DFT results

lithium cadmium tantalum oxide (Li3CdTaO5) in P-1, H interstitial defect (H_i)
functional: the study of a defect in HSE06 (on r2SCAN+rVV10's structures)
interstitial hydrogen's donor level below the conduction-band bottom, by HSE06: 0.83 eV
defect's acceptor level by HSE06, above the valence-band top: 4.10 eV
defect's deepest level by HSE06, from the nearer band edge: 0.83 eV